Simulation summary

The (331) surface of Ba2HgIrO6 (Fm-3m) was studied in r²SCAN+rVV10, where its surface energy γ equals 0.98 J/m2.
The (10-13) surface plane of B4C3Ta2TiW2 (P-6m2, hexagonal) was studied in r²SCAN, where its surface energy γ equals 3.28 J/m2.